Q: What does ωB97M-V//ωB97X-D3(BJ) give for gas-phase fragmentation of the SiS2⁻ anion to SiS⁻ and atomic sulfur (remark: not checked against measurements)?
A: The dissociation energy D_0 is 4.73 eV.

Task: estimate the ωB97M-V//ωB97X-D3(BJ) result for the gas-phase dissociation Hf(NMe2)3(OH)⁻ → Hf(NMe2)3⁻ + OH (remark: not checked against measurements; more diffuse functions might bind the anion more; the ion is at best metastable).
Answer: dissociation energy D_0 5.04 eV

Q: What does ωB97M-V//ωB97X-D3(BJ) give for bond cleavage in isolated SBr⁻ to give S + Br⁻ (remark: not checked against measurements)?
A: The dissociation energy D_0 is 1.78 eV.

Task: estimate the ωB97M-V//ωB97X-D3(BJ) result for the gas-phase dissociation GaBr3(OMe2)⁻ (in loosely held pieces) → GaBr2(OMe2) + Br⁻ (remark: not checked against measurements).
Answer: dissociation energy D_0 1.77 eV